Computed values

Q: What does r2SCAN on r2SCAN+rVV10 geometries give for a surface O atom (bonded to H and Ga, and to Hf of the adsorbate; accepting an H bond from O; 0.7 Å below the adsorbate-free surface's top heavy atom) beside the adsorbed product of the step O-H* + Hf(NMe2)4 → O-Hf(NMe2)3* + HNMe2 on hydroxylated (010) face of beta-Ga₂O₃ bearing 5.8 terminal and 5.8 bridging OH groups per square nanometer (coverage 0.73 per nm²) (remark: the product may have lower forms)?
A: The Bader effective charge of oxygen in the ground state is -1.30 e and the O Bader charge (core-hole state, incl. hole charge) is -0.83 e.

Q: What does r2SCAN+rVV10//rev-vdW-DF2 give for NO on the Al/Sc-terminated (111) surface of Al₃Sc (remark: the same calculation in rev-vdW-DF2 missed its lab check on binding energies)?
A: The ΔG of adsorption at 200 °C and a pressure of 10 Pa, harmonic adsorbate model is -1.96 eV, the ΔG of adsorption at 300 °C and a pressure of 10 Pa, harmonic adsorbate model is -1.70 eV and the ΔG of adsorption at 400 °C and a pressure of 10 Pa, harmonic adsorbate model is -1.45 eV.